DFT results

| Compound | Symmetry | Theory | Formation energy [eV per atom] | lab value |
|---|---|---|---|---|
| Cr2NiIn | R-3m | r²SCAN | 0.0 | - |
| La2CoAs4 | Pm, #6 | r²SCAN | -1.0 | - |
| Zr7B3 | P6_3mc, #186 | r²SCAN | -0.3 | - |
| Cr2MnGe | I-4m2, #119 | r²SCAN | 0.0 | - |
| CaCuZnMnSe4 | P4/nmm, #129 | r²SCAN | -0.9 | - |
| V12Ni3Ga4N4S | R3, #146 | r²SCAN | -0.8 | - |
| PbCrO4 | I4_1/amd, #141 | r2SCAN+rVV10 | -1.8 | PbCrO4 (P21/c): formation enthalpy -930.9 kJ/mol (298.15 K) |
| Mn3BeB16 | P2/m | r²SCAN | -0.1 | - |
| BiNbO4 | C222_1, #20 | r²SCAN | -2.2 | - |
| Al9P | Pmm2, #25 | r²SCAN | -0.1 | - |
| Mg3W5Ag2 | Imma | r²SCAN | 0.0 | - |
| Ba3ScInN4 | Pmm2 | r²SCAN | -0.8 | - |
| Ag2S2O5 | P2_1/m, #11 | r2SCAN+rVV10 | -0.9 | - |
| Y2Ge3N6 | Fdd2, #43 | r²SCAN | -0.8 | - |
| TaNbSi2N6 | Pbcn, #60 | r²SCAN | -1.1 | - |
| AuRhGe2S6 | R-3m, #166 | r2SCAN+rVV10 | -0.2 | - |
| ReMnGe2 | P6_3/mmc, #194 | r²SCAN | 0.1 | - |
| La2SnO5 | Pna2_1, #33 | r2SCAN+rVV10 | -3.1 | - |
| BiTi2O6 | P-1, #2 | r2SCAN+rVV10 | -2.6 | - |
| CuSnOF7 | C2/m, #12 | r2SCAN+rVV10 | -2.0 | - |
| Li4BaTe3 | P4/mmm, #123 | r2SCAN+rVV10 | -1.4 | - |
| BaHgGe2O6 | P1, #1 | r²SCAN | -1.8 | - |
| BaBeB5 | P4mm, #99 | r²SCAN | -0.2 | - |
| AgPSe | Pnma | r2SCAN+rVV10 | -0.1 | - |